Within r2SCAN, CsGaS2-mC16 is found to have a maximum directional lattice thermal conductivity at 300 K from the Boltzmann transport equation with r2SCAN of 3.55 W/m-K.
Within r2SCAN, In2GeTe (space group I-42d, No. 122) is found to have a maximum directional lattice thermal conductivity at 300 K from the Boltzmann transport equation with r2SCAN of 5.72 W/m-K.
Ga4AsP3 (space group P-43m, No. 215) was studied in r2SCAN, where its maximum directional lattice thermal conductivity at 300 K from the Boltzmann transport equation with r2SCAN equals 50.47 W/m-K and its κ_L(isotopically pure)/κ_L(natural) − 1 (r2SCAN, 300 K) equals 4.1 %.
SrZnAsF (space group P4/nmm, No. 129) was studied in r2SCAN+rVV10, where its maximum directional lattice thermal conductivity at 300 K from the Boltzmann transport equation with r2SCAN equals 5.42 W/m-K and its increase in lattice thermal conductivity on isotopic purification at 300 K (dispersion-corrected r2SCAN) equals 0.64 %.
Within r2SCAN, Ca4Bi2O9 (space group P-3c1, No. 165) is found to have a maximum directional lattice thermal conductivity at 300 K from the Boltzmann transport equation with r2SCAN of 6.05 W/m-K.
Within r2SCAN+rVV10, Mg2CdSe3 (space group Cmc21, No. 36) (temperature: 300) is found to have a maximum directional lattice thermal conductivity at 300 K from the Boltzmann transport equation with r2SCAN of 5.89 W/m-K, an isotopically pure average lattice thermal conductivity at 300 K (r2SCAN, BTE) of 5.40 W/m-K, a four-phonon scattering rate of heat-carrying phonons normalized to their total rate at 300 K (Boltzmann equation, r2SCAN functional) of 18.0 %, a thermal-conductivity-weighted median phonon mean free path at 300 K from r2SCAN BTE calculations of 101.5 nm, a κ_ph,a (300 K, r2SCAN BTE) of 4.75 W/m-K and a component of the lattice thermal conductivity tensor along b at 300 K (DFT-r2SCAN, BTE) of 5.05 W/m-K.
InGaSnO5 (space group P2/m, No. 10) was studied in r2SCAN, where its maximum directional lattice thermal conductivity at 300 K from the Boltzmann transport equation with r2SCAN equals 24.47 W/m-K and its κ_L(isotopically pure)/κ_L(natural) − 1 (r2SCAN, 300 K) equals 1.14 %.
BaAg2SnS4 (space group I222, No. 23) was studied in r2SCAN+rVV10, where its maximum directional lattice thermal conductivity at 300 K from the Boltzmann transport equation with r2SCAN equals 0.98 W/m-K.
Within r2SCAN, RbScPo2 (space group R-3m, No. 166) is found to have a maximum directional lattice thermal conductivity at 300 K from the Boltzmann transport equation with r2SCAN of 2.36 W/m-K.
Within r2SCAN, Ag2GaBTe4 (space group I-4, No. 82) is found to have a maximum directional lattice thermal conductivity at 300 K from the Boltzmann transport equation with r2SCAN of 1.24 W/m-K.
Within r2SCAN, RuSi2 (space group Cmce, No. 64) is found to have a maximum directional lattice thermal conductivity at 300 K from the Boltzmann transport equation with r2SCAN of 21.38 W/m-K.
Within r2SCAN+rVV10, AgCu2SbS4 (space group I-4, No. 82) (temperature: 300) (remark: without scattering by electrons) is found to have a maximum directional lattice thermal conductivity at 300 K from the Boltzmann transport equation with r2SCAN of 1.72 W/m-K, an isotopically pure average lattice thermal conductivity at 300 K (r2SCAN, BTE) of 1.68 W/m-K, a κ_ph,a (300 K, r2SCAN BTE) of 1.72 W/m-K, a component of the lattice thermal conductivity tensor along b at 300 K (DFT-r2SCAN, BTE) of 1.72 W/m-K and a lattice thermal conductivity along [001] at 300 K obtained by solving the BTE with r2SCAN force constants of 1.59 W/m-K.
Within r2SCAN, Ca2NdTaO6 (space group Pc, No. 7) is found to have a maximum directional lattice thermal conductivity at 300 K from the Boltzmann transport equation with r2SCAN of 1.88 W/m-K.
CuSbS3 (space group P21/c, No. 14) (temperature: 300) was studied in r2SCAN+rVV10, where its maximum directional lattice thermal conductivity at 300 K from the Boltzmann transport equation with r2SCAN equals 1.14 W/m-K, its isotopically pure average lattice thermal conductivity at 300 K (r2SCAN, BTE) equals 1.00 W/m-K, its four-phonon scattering rate of heat-carrying phonons normalized to their total rate at 300 K (Boltzmann equation, r2SCAN functional) equals 11.7 %, its thermal-conductivity-weighted median phonon mean free path at 300 K from r2SCAN BTE calculations equals 21.6 nm, its κ_ph,a (300 K, r2SCAN BTE) equals 1.13 W/m-K and its component of the lattice thermal conductivity tensor along b at 300 K (DFT-r2SCAN, BTE) equals 0.89 W/m-K.
Within r2SCAN+rVV10, Sr2TeBr2 (space group P-3m1, No. 164) is found to have a maximum directional lattice thermal conductivity at 300 K from the Boltzmann transport equation with r2SCAN of 1.18 W/m-K.
stannite Cu2ZnSiTe4 (space group I-42m, No. 121) was studied in r2SCAN, where its maximum directional lattice thermal conductivity at 300 K from the Boltzmann transport equation with r2SCAN equals 9.20 W/m-K.